Sc3VRu4 (space group R-3m), Ti substituting for V, 1 in 4 by DFT-r2SCAN -> DOS near E<sub>F</sub> (about ±0.4 eV) 0.615 states/eV per atom
Ba2As (space group Pnma), Sn substituting for As, 1 in 8 by DFT-PBEsol -> DOS near E<sub>F</sub> (about ±0.4 eV) 0.851 states/eV per atom
Cu<sub>2</sub>La<sub>2</sub>O<sub>5</sub> (space group P4<sub>2</sub>/m), zirconium dopant on a lanthanum site, 1 in 8 by DFT-PBEsol -> DOS near E<sub>F</sub> (about ±0.4 eV) 0.365 states/eV per atom
Nb<sub>2</sub>Ti<sub>8</sub>C<sub>7</sub>N (space group P1), close pair by DFT-HSE06 -> DOS near E<sub>F</sub> (about ±0.4 eV) 0.281 states/eV per atom
Ga6N5Sb (space group Pm), neutral Ga vacancy (site 4 of 6), 24-atom cell by AM05 -> DOS near E<sub>F</sub> (about ±0.4 eV) 0.305 states/eV per atom
Ba3Cu2Fe2O5Se2 (space group Fmmm) by r²SCAN+rVV10 (remark: not the ground state; doubtful: the run may have ended in a false, metastable or unconverged electronic or spin state) -> DOS near E<sub>F</sub> (about ±0.4 eV) 0.270 states/eV per atom, spin polarisation in the vicinity of the Fermi level -44.58 %, highest spin moment of any atom 3.802 μB
Pd<sub>6</sub>TiSr (space group P4/mmm), neutral strontium vacancy, 32-atom cell by DFT-r2SCAN -> DOS near E<sub>F</sub> (about ±0.4 eV) 0.663 states/eV per atom
Hg<sub>2</sub>ZnAu<sub>2</sub>Y<sub>2</sub> (space group Cm) by HSE12 -> DOS near E<sub>F</sub> (about ±0.4 eV) 0.375 states/eV per atom, mixing enthalpy with respect to C2/m Y<sub>2</sub>Au<sub>2</sub>Zn<sub>3</sub> and C2/m Y<sub>2</sub>Au<sub>2</sub>Hg<sub>3</sub> -7.843 meV atom⁻¹
filled skutterudite Pt<sub>4</sub>BaGe<sub>12</sub>, palladium dopant on a platinum site, 1 in 8 by rev-vdW-DF2 -> DOS near E<sub>F</sub> (about ±0.4 eV) 0.503 states/eV per atom
AgY<sub>2</sub>Mg (space group Fm-3m) by r²SCAN+D3(BJ)+SOC -> DOS near E<sub>F</sub> (about ±0.4 eV) 0.885 states/eV per atom
Zn<sub>3</sub>Ca<sub>5</sub> (space group Fmmm) by DFT-HSE06 -> DOS near E<sub>F</sub> (about ±0.4 eV) 0.679 states/eV per atom
Hf<sub>2</sub>Ge (space group I4/mcm), aluminum dopant on a germanium site, 1 in 8 by rev-vdW-DF2 -> DOS near E<sub>F</sub> (about ±0.4 eV) 0.515 states/eV per atom
Sn<sub>3</sub>NbS<sub>7</sub>Se (space group P3m1), arsenic dopant on a selenium site, 1 in 4 by r²SCAN+D3(BJ) -> DOS near E<sub>F</sub> (about ±0.4 eV) 0.180 states/eV per atom
In<sub>5</sub>RuLa (space group P4/mmm), neutral interstitial ruthenium, 28-atom cell by r²SCAN+SOC -> DOS near E<sub>F</sub> (about ±0.4 eV) 0.457 states/eV per atom
Au<sub>2</sub>CoSc<sub>3</sub> (space group P4/mmm) by DFT-HSE06 -> DOS near E<sub>F</sub> (about ±0.4 eV) 0.495 states/eV per atom, spin polarisation in the vicinity of the Fermi level 3.61 %, highest spin moment of any atom 1.755 μB
Zn<sub>2</sub>Cu<sub>7</sub>Ca<sub>3</sub> (space group C2/m), neutral copper vacancy (7-fold site), 36-atom cell by DFT-HSE06 -> DOS near E<sub>F</sub> (about ±0.4 eV) 0.372 states/eV per atom